{"formula": "Cs₂BaMg₂S₄", "sg": "C2/m, #12", "xc": "DD-RSH-CAM", "computed band gap [eV]": 4.60}
{"formula": "CaAuB", "sg": "P6̄m2, #187", "case": "at the lattice parameters of CaIrB", "xc": "HSE06", "computed band gap [eV]": 0.00}
{"formula": "Ga₂S₂Te", "sg": "I4₁md, #109", "xc": "TASK", "computed band gap [eV]": 3.09}
{"formula": "Ta5Pt", "sg": "C2/m", "case": "+1.5% biaxial strain in the (100) plane", "xc": "AM05", "computed band gap [eV]": 0.00}